Compound; Symmetry; Case; Theory; Remark; Result
NpS2; P4/nmm; (001) surface, 7.5 Å film; HISS; doubtful: this k-mesh is coarse for a metal; work function 5.65 eV
Nb2W2Ge3Si5; #25; neutral niobium on the tungsten site (next to 6 Ge and 4 Si), 24-atom cell, from the pure elements; PET-OMat-S (machine-learned potential); -; defect formation energy -0.66 eV
YHI2; #160; -; mBEEF; doubtful; mean electron mass 0.94 electron masses
sodalite-type Cd4Al6O12Te; -; lead-on-aluminum substitution, 1 in 12; HSE06 hybrid DFT; doubtful: it includes the strain energy of another functional's geometry; substitution energy 7.62 eV
D019 MoCo3; P63/mmc; -; r2SCAN meta-GGA; -; "density of states within about 0.4 eV of the Fermi level 0.710 states/eV per atom; spin polarisation near the Fermi level 7.43 %; largest spin moment on one atom 0.663 μB"
RhNiCuZn (1 1 0); #216; 8.2 Å film; r2SCAN meta-GGA; -; net moment 0.20 μB per atom
YRhZn; P-62m; (10-10) surface, 12.2 Å film; MS-PBEl; doubtful; density of states within about 0.2 eV of the Fermi level 0.386 states/eV per atom
YRuGa; #187; neutral gallium-site vacancy, 36-atom cell; r2SCAN meta-GGA; -; "mean outward shift of the defect site's first shell of neighbours -0.011 Å; largest shift of a host atom 0.178 Å"
CaMgGa3 (1 0 0); #119; 4.2 Å film; DFT (PBEsol); -; work function 3.45 eV
RhSn4; Ccce; (110) surface, 11.1 Å film; MS-PBEl; -; density of states within about 0.2 eV of the Fermi level 0.399 states/eV per atom
SrSnS2; Pmn21; (100) surface, 8.3 Å film; r2SCAN meta-GGA; -; ionization potential 4.58 eV
V6RuCo; #200; copper-on-cobalt substitution, 1 in 4; MACE-MPA-0 (machine-learned potential); -; substitution energy 1.03 eV